Simulation summary

Crystal & Space group & Case & Theory & Remark & Work function Φ [eV] \\
\hline
(10$\bar{1}$0)-oriented CaPd$_2$Sn surface & P6$_3$/mmc & 3.9 Å thick & r2SCAN+D3(BJ)-ATM & - & 3.37 \\
(0001)-oriented PtNi$_2$Cu$_3$ surface & R$\bar{3}$m & 6.3 Å thick & DFT (PBEsol) & - & 5.18 \\
(10$\bar{1}$1)-oriented AgCu$_2$Sn$_4$ surface & R$\bar{3}$m & 7.4 Å thick & DFT (PBEsol) & - & 4.21 \\
(11$\bar{2}$0)-oriented KRhSe$_2$ surface & R$\bar{3}$m & 3.9 Å thick & r2SCAN meta-GGA & - & 3.28 \\
(100)-oriented Pd$_3$Sn surface & I4/mmm & 8.1 Å thick & r2SCAN meta-GGA & - & 4.58 \\
(110)-oriented MoPt$_2$Cu surface & P4/mmm & 3.9 Å thick & r2SCAN+SOC & - & 5.12 \\
(100)-oriented Pd$_3$AsSe surface & C2/m & 15.3 Å thick & DFT-LDA & - & 5.05 \\
(10$\bar{1}$0)-oriented CoAl$_5$ surface & P$\bar{3}$m1 & 9.7 Å thick & DFT (PBEsol) & - & 4.16 \\
Mg$_2$Al$_2$S$_2$Se$_3$ & - & neutral Al$_\text{Mg}$ center in a sheet, simulation box of 36 atoms & HSE06 hybrid DFT & doubtful & 2.80 \\
(100)-oriented PtNi$_6$Zn$_2$ surface & C2/m & 15.1 Å thick & HISS & doubtful & 4.10 \\
(10$\bar{1}$0)-oriented UPtSn surface & P$\bar{6}$2m & 12.6 Å thick & BLYP+SOC & - & 3.11 \\
(110)-oriented Nb$_2$Rh$_3$Zn surface & P4/mmm & 6.1 Å thick & r2SCAN meta-GGA & - & 4.56 \\
In$_2$SeS & - & neutral v$_\text{In}$ center (next to 1 In, 2 S and 1 Se) in a sheet, simulation box of 32 atoms & EV93 & doubtful & 5.69 \\
(001)-oriented B19 WIr surface & - & 9.6 Å thick & DFT-LDA & - & 5.44 \\
V8Cr & I4/mmm & (101) surface, 8.4 Å film & r2SCAN meta-GGA & - & 3.81 \\
(010)-oriented Sc$_3$P$_2$ surface & Pnma & 7.5 Å thick & DFT (PBEsol) & - & 3.46 \\
Ir3Co & Imm2 & (100) surface, 5.4 Å film & vdW-DF-C09 & - & 4.57 \\
La3GeN & - & (100) film, about 10 Å thick (on the ordered crystal's own axes) & DFT-LDA & - & 2.27 \\
TiPtAu & - & (001) slab, thickness t ≈ 8 Å (ordered-cell indices), Zn substitution at the outermost Au sites & DFT (PBEsol) & - & 4.53 \\
(001)-oriented rutile-type palladium difluoride surface & - & 5.2 Å thick & DFT (PBEsol) & - & 5.60 \\
(100)-oriented Mg$_3$ZnGa$_4$ surface & Immm & 7.5 Å thick & r2SCAN+SOC & - & 3.43 \\
(010)-oriented Hf$_4$Zr$_3$Ti surface & Pmn2$_1$ & 12.6 Å thick & DFT (PBEsol) & - & 3.21 \\
(110)-oriented SrRhAuGa$_2$ surface & P4/nmm & 4.4 Å thick & DFT (PBEsol) & - & 3.88 \\
HfTaSi & - & (100) slab, thickness t ≈ 11 Å (ordered-cell indices), Mo substitution at the outermost Ta sites & HSE06 hybrid DFT & - & 4.21 \\